Calculated properties

With r²SCAN+U, we obtain for NiBO₃ (R3̄) a density of 4.68 g/cm³. With PBE+U, we obtain for NiMnAc₂O₆ (Fm3̄m) a density of 8.86 g/cm³. Calculations on Mn2Ge (P4/nmm) with r2SCAN yield a density of 6.86 g/cm³, an energy above competing phases of -4 meV/atom, a cohesive energy of 3.63 eV/atom and a states at Fermi level of 0.43 per eV per atom. With r2SCAN, we obtain for La₂CuAgSb₄ (P4̄m2) a density of 7.46 g/cm³, an energy above competing phases of 21 meV/atom, a cohesive energy of 3.92 eV/atom and a states at Fermi level of 0.22 per eV per atom. With r²SCAN+U+rVV10, we obtain for Cs₂MnBrCl₄ (P4/mmm) a density of 3.30 g/cm³ and an energy above competing phases of 53 meV/atom. Calculations on KFeO(TeO₃) (P3) with r²SCAN+rVV10 yield a density of 4.59 g/cm³, an energy above competing phases of 126 meV/atom and a cohesive energy of 4.30 eV/atom. With r²SCAN+rVV10, we obtain for Cs₂NaAgBr₆ (I4/m) a density of 4.37 g/cm³, an energy above competing phases of 77 meV/atom and a cohesive energy of 2.72 eV/atom. Calculations on ordered K₀.₅Na₀.₅FeO₂ (Pc) with PBE yield a density of 3.17 g/cm³ and a cohesive energy of 4.54 eV/atom.